[GGA-PBEsol] zirconium trisulfide in P2_1/m, no. 11, Rh-for-Zr substitution (RhZr), 1 out of 8: theoretical max. energy gap near EF = 0.811 eV, theoretical energy gap between occupied and unoccupied states = 0.000 eV; vs observed: undoped ZrS3 (ZrSe3 type, P21/m): optical gap 2.2 eV (optical absorption)
[HSE] Ca2PtNi3 in R-3m, no. 166, Sr-for-Ca substitution (SrCa), 1 out of 8 (remark: doubtful: it includes the strain energy of another functional's geometry): energy of substitution = 0.53 eV
[r²SCAN] RbKAgP in Amm2, no. 38, Na-for-Rb substitution (NaRb), 1 out of 8: energy of substitution = 0.15 eV
[r²SCAN] Rb2NaZrOF5 (100) surface in I4mm, no. 107, 9.2 Å thick film: conduction band minimum below the vacuum level = 1.48 eV
[r²SCAN] Sn3Ge4C in R3m, no. 160: heat of formation = 0.36 eV/atom
[SCAN+rVV10] W3ReSSe7 in P1, no. 1, Mo-for-W substitution (MoW) (next to 2 S and 4 Se), 1 out of 6 (remark: doubtful: the cells may differ in a second way, such as a distortion that only some of them made, so their differences needn't come from the stated change): density of electronic states g(E) within roughly 0.4 eV on either side of the Fermi level = 0.167 states/eV per atom
[HSE12s] HfTi2Si2 in P4/mbm, (100) surface, 10.3 Å film: electron work function = 3.93 eV
[HSE] Pd2Au2Cu in C2/m, no. 12: density of electronic states g(E) within roughly 0.2 eV on either side of the Fermi level = 0.224 states/eV per atom
[GGA-PBEsol] Ag2SnSe3 in Imm2, (010) surface, 12.6 Å film: γ_surf = 0.22 J/m2
[GGA-PBEsol] La7Bi2SbN2 in I4/mmm, no. 139, As-for-Bi substitution (AsBi), 1 out of 4: energy of substitution = -0.16 eV
[r²SCAN] Sr2ScZrO6 in P2_1/c, no. 14, neutral Zr vacancy (VZr), supercell size: 40 atoms: average outward displacement of the defect's nearest neighbors = 0.064 angstrom, largest displacement of a host atom = 0.356 angstrom
[PET-MAD-S 1.6+D3(BJ) (machine-learned potential)] ordered CuAlTe0.75Se0.25S in P1, no. 1: G_VRH = 29.76 GPa, VRH-averaged elastic modulus E = 78.19 GPa, highest Γ-point phonon frequency of the simulation cell = 424.2 cm⁻¹, enthalpy of mixing ΔH_mix from the P-4 end members CuAlSeS and CuAlTeS = 3.637 meV atom⁻¹, VRH Poisson's ratio = 0.313, vL (polycrystal) = 4.880 km/s
[GGA-PBEsol] Zr3AlN in Cmcm, no. 63: atomic volume = 17.1 Å³ per atom
[GGA-PBEsol] ThTlTe2Br (010) surface in P2_1/m, no. 11, 8.9 Å thick film: γ_surf = 0.43 J/m2
[optB88-vdW] MgIr4, (110)-oriented film, ~13 Å thick ({210} of the parent cubic lattice), outermost Ir replaced by Cu: electron work function = 4.80 eV
[GAM] Na2Pb2S3 in C2/m: heat of formation = -0.64 eV/atom